At the PET-OMat-S (machine-learned potential) level, K2Al2S3Te [C2] shows a bulk modulus B_0 of 28 GPa.
According to PET-MAD-S 1.6 (machine-learned potential), RuGa2 [P4/mmm] has an average volume per atom of 16.8 Å³ per atom.
At the HSE06+D3 level, trigonal In₅Ga₃Se₇S [P3m1] (at a pressure of 2 GPa) shows a (V − V_0)/V_0 of -6.775 %.
According to MACE-MPA-0 (machine-learned potential), monoclinic Ag-Rh-Ni-Al compound Ag₃Rh₃Ni₆Al₄ [Cm] has a ΔH_f of -0.26 eV/atom.
According to r2SCAN, monoclinic Sn₃SeTe₂ [C2/c] (-2.4% equibiaxial strain in (001)) has a longest Sn bond length in the first coordination shell of 3.206 Å and a strain perpendicular to the (001) plane of 2.529 %.
According to PBEsol, RbUO3Cl [P21/m] (+3% uniaxial strain along [100], other dimensions held) has a calculated lowest direct band-gap energy E_dir of 1.821 eV.
According to r2SCAN+SOC, tetragonal Zr-Fe-In compound ZrFe₂In [P4/mmm] has a magnetic moment of 0.76 μB/atom.
According to SCAN, hexagonal TaC₂ (tantalum carbide) [P6/mmm] (cell parameters taken from TaB₂) has a density of electronic states g(E) within roughly 0.2 eV on either side of the Fermi level of 0.450 states/eV per atom and an avg. Fermi velocity v_F of 8.436 10⁵ m/s.